First-principles data

Crystal & Case & Functional & Remark & Result \\
\hline
Cd-substituted wurtzite ZnO (41.7% cation-site substitution) & unstressed, disorder represented by a single Zn28Cd20O48 quasirandom cell & r2SCAN+rVV10 & the gap is narrow, which makes responses unsure & effective polar phonon frequency perpendicular to the c axis 374 cm-1; effective IR-active phonon frequency for E ∥ c 350 cm-1 \\
polar o-Hf0.5Zr0.5O2 with 18.8% of the cations replaced by Ge & unstressed, disorder represented by a single Hf13Zr13Ge6O64 quasirandom cell & r2SCAN+rVV10 & the polar phase is strongly distorted; the cell is held, and may deform if free & effective polar-mode frequency 253 cm-1 \\
tetragonal (P42/nmc) HfO2 with Gd on 3.12% of the cation sites and F on 1.56% of the anion sites & stress-free, one quasi-random Hf31GdO63F cell & r2SCAN+rVV10 & the cell is held, and may deform if free & effective polar-mode frequency 132 cm-1 \\
tetragonal (P42/nmc) ZrO2 with Si on 6.25% of the cation sites and Sn on 6.25% of the cation sites & stress-free, one quasi-random Zr28Si2Sn2O64 cell & r2SCAN+rVV10 & the tetragonal cell is distorted, and is tetragonal only on average; the cell is held, and may deform if free & effective polar-mode frequency 227 cm-1 \\
tetragonal P42/nmc HfO2 with Gd substituting 6.25% of the cation sites and charge-compensating vacancies on 1.56% of the O sites & unstressed, disorder represented by a single Hf30Gd2O63 quasirandom cell & r2SCAN+rVV10 & the cell is held, and may deform if free & effective polar-mode frequency 149 cm-1 \\
tetragonal P42/nmc ZrO2 with Al and Ta substituting 12.5% and 12.5% of the cations, respectively & unstressed, disorder represented by a single Zr24Al4Ta4O64 quasirandom cell & r2SCAN+rVV10 & the tetragonal cell is distorted, and is tetragonal only on average; the cell is held, and may deform if free & effective polar-mode frequency 225 cm-1 \\
tetragonal P42/nmc HfO2 with Sc and P substituting 9.38% and 9.38% of the cations, respectively & unstressed, disorder represented by a single Hf26Sc3P3O64 quasirandom cell & r2SCAN+rVV10 & the tetragonal cell is distorted, and is tetragonal only on average; the cell is held, and may deform if free & effective polar-mode frequency 239 cm-1 \\
tetragonal P42/nmc HfO2 with Mn substituting 3.12% of the cation sites and charge-compensating vacancies on 1.56% of the O sites & unstressed, disorder represented by a single Hf31MnO63 quasirandom cell & r2SCAN+rVV10 & the cell is held, and may deform if free & effective polar-mode frequency 141 cm-1 \\
tetragonal P42/nmc HfO2 with Gd substituting 12.5% of the cation sites and charge-compensating vacancies on 3.12% of the O sites & unstressed, disorder represented by a single Hf28Gd4O62 quasirandom cell & r2SCAN+rVV10 & the tetragonal cell is distorted, and is tetragonal only on average; the cell is held, and may deform if free & effective polar-mode frequency 217 cm-1 \\
tetragonal (P42/nmc) HfO2 with Sc on 3.12% of the cation sites and Ta on 3.12% of the cation sites & stress-free, one quasi-random Hf30ScTaO64 cell & r2SCAN+rVV10 & the cell is held, and may deform if free & effective polar-mode frequency 140 cm-1 \\